When the reaction Ir(C2H4)2(Cp)* → Ir(C2H4)2* + (Cp)* on Si-terminated IrSi(011) (axes b < a < c) is calculated with r²SCAN+rVV10//rev-vdW-DF2 (remark: the same calculation in rev-vdW-DF2 missed its lab check; the barrier may be far too high, as the path may not begin at the reactant's lowest pose; DFT didn't follow the whole path), the E<sub>TS</sub> − E<sub>IS</sub>, with the adsorbed reactant as initial state is 1.09 eV and the transition-state energy relative to the gas-phase reactant is -1.14 eV.

We ran r²SCAN + T-matrix and Boltzmann transport on an yttrium dopant on a silicon site in 4H-SiC (1×10²⁰ neutral defects per cm³ on Si k sites of the 4H polytype, 1 unpaired electron each) (remark: this method missed its lab check; leaves out scattering by the defect's spin or reorientation; rough, as its electronic state depends on the k-points) and found that its in-plane (⊥ c) lattice thermal conductivity at 300 K is 142 W/m·K and its κ<sub>L</sub> ∥ c at 300 K is 127 W/m·K.

We ran r²SCAN on r²SCAN+rVV10 geometries on reacted InMe3 (split into CH3In (on Si) and 2 × CH3 (on Si)) on bare Si(111), with adatoms and rest atoms (2×2) (coverage 0.65 per nm²) (remark: the real surface's full reconstruction is left out; other products may be lower) and found that its change in the vacuum energy level from the adsorbate-free to the adsorbate-covered surface is -0.30 eV.

When GaN in the flat-layer P6_3/mmc-type hexagonal structure (planarity imposed), with Zn on 16.7% and Hf on 16.7% of cation sites (Ga<sub>32</sub>Zn<sub>8</sub>Hf<sub>8</sub>N<sub>48</sub> SQS supercell, one configuration, coherent with wurtzite (0001) at 0% biaxial strain) is calculated with DFT (LDA) (remark: not checked against measurements), the lattice parameter a is 3.230 angstrom and the lattice parameter c is 4.953 angstrom.

We ran r²SCAN+rVV10 on polar orthorhombic (Pca21) ZrO<sub>2</sub> with Ca on 6.25% of the cation sites and compensating vacancies on 3.12% of the O sites ((001)-oriented film, ε = +2% (biaxial), one Zr<sub>30</sub>Ca<sub>2</sub>O<sub>62</sub> special quasirandom structure, monodomain, x1 along the long cell axis, x3 along P referenced to fluorite) (remark: not checked against measurements; the polar phase is strongly distorted) and found that its 31 component of the piezoelectric stress tensor e is 1.94 C/m², its 32 component of the piezoelectric stress tensor e is -3.92 C/m², its 15 component of the piezoelectric stress tensor e is -0.07 C/m² and its 24 component of the piezoelectric stress tensor e is 1.95 C/m².

We ran r²SCAN+rVV10 on the reaction O-V(NMe2)3* + H2O + H2O → O-V(NMe2)2(OH)* + HNMe2 + H2O (co-reactant's ligand exchange; following O-H* + V(NMe2)4 → O-V(NMe2)3* + HNMe2; the grafted V is bonded to one O of the surface) on α-cristobalite SiO2(101) with 4.9 single silanols per nm² (1.63 nm² cell) (remark: the reference surface isn't in its lowest form; the reference surface relaxed to a lower form) and found that its r(V-O), bond formed, in the product geometry is 1.80 angstrom.

When NiCl<sub>2</sub> + H<sub>2</sub>S → NiH(SH)Cl<sub>2</sub> (gas phase, oxidative addition) is calculated with ωB97X-D3(BJ), the Ni partial charge in the first reactant (Hirshfeld scheme) is 0.41 e, the d(S–H) of the reacting bond in the second reactant is 1.34 angstrom, the S–H Mayer bond order in the second reactant (reacting bond) is 0.99 and the Hirshfeld partial charge on the S atom of the second reactant is -0.13 e.

When a C atom (in a molecule with no bond to the surface; bonded to 3 H and C; one of 3 alike) of intact adsorbed (2,4-dimethylpentadienyl)(ethylcyclopentadienyl)ruthenium on β-Si<sub>3</sub>N<sub>4</sub>(0001) surface with 6.0 NH<sub>2</sub> and 6.0 NH groups per nm² (coverage 0.67 × 10¹⁴ cm⁻²) is calculated with PBEsol ΔSCF on r²SCAN+rVV10 geometries (remark: its lab check passed, but had no case like this), the BE(C 1s) relative to E<sub>vac</sub> of the surface prior to adsorption (single-line experimental calibration) is 289.75 eV.

We ran DD-RSH-CAM on K on Nb's site in B-Nb2O5 (C2/c) (remark: a further charge may be stable) and found that its most positive stable charge state is 4 e and its lowest stable defect charge state is -4 e.

When a short-circuited metal-ferroelectric-metal capacitor with (001)-oriented Pca21 Hf<sub>0.5</sub>Zr<sub>0.5</sub>O<sub>2</sub> and RuAl(110) electrodes (8 cation planes thick, ordered alloy, CsCl-type RuAl strained to fit the film, abrupt single-domain model, polarization counted from cubic fluorite, with 1/2 O removed for each outermost cation at its top interface) is calculated with TASK on r²SCAN+rVV10 geometries (remark: not checked against measurements; such voltages were far off in lab checks, mostly with the wrong sign), the internal bias voltage at zero displacement field (top minus bottom electron barrier height) is -0.20 V.

When an O atom (neighbours In at 2.10 Å (which has 5 O), In at 2.11 Å (5 O), In at 2.14 Å (5 O); 1.68 Å from the defect) at an O vacancy (charge +2; the missing O was bonded to 3 In and 1 Zn; nearest metals In at 2.2 Å, In at 2.3 Å, Zn at 2.7 Å, In at 2.7 Å and In at 3.4 Å) in indium zinc oxide (amorphous, 5 In per 1 Zn) (1 eV smearing, energy calibration from the experimental ZnO peak position) is calculated with r²SCAN with a full core hole (remark: such values missed their lab check; a learned potential made the glass), the E<sub>onset</sub> (O K-edge, σ = 0.25 Mb) is 531.33 eV, the center of gravity of the O K-edge absorption from 528 to 548 eV is 538.28 eV, the O K-edge NEXAFS peak position (1st of 3) is 532.8 eV, the hν at the 2nd of 3 O K-edge absorption maxima is 535.8 eV and the O K-edge XAS peak energy E<sub>peak</sub> (3rd of 3) is 546.7 eV.

When an isolated Fe atom adsorbed on diamond(111) capped by a full monolayer of H, one per top C atom is calculated with transition-state theory on rev-vdW-DF2 (remark: the same calculation in r2SCAN+rVV10 missed its lab check on barriers; the prefactor is assumed, and may be tenfold off; only a scale, as the barrier is under 3 kT), the single-path hopping rate in the most favorable direction at 25 °C is 6e+12 s⁻¹, the single-path hopping rate in the most favorable direction at 100 °C is 7.5e+12 s⁻¹, the single-path hopping rate in the most favorable direction at 250 °C is 1.1e+13 s⁻¹ and the single-path hopping rate in the most favorable direction at 400 °C is 1.4e+13 s⁻¹.